Simulation summary

PSb (space group R3m) by r2SCAN+D4 -> theoretical electronic band gap 0.00 eV
CsF<sub>7</sub>Sb<sub>2</sub> (space group C2/c) by an optimally tuned hybrid with spin-orbit coupling -> theoretical electronic band gap 7.46 eV
Ag2ZnSiO4 (space group Pc) by HSE06 -> theoretical electronic band gap 2.24 eV
CaCrO<sub>4</sub>Pr (space group Cmc2<sub>1</sub>) by r2SCAN+U (remark: 4f levels left out) -> theoretical electronic band gap 3.00 eV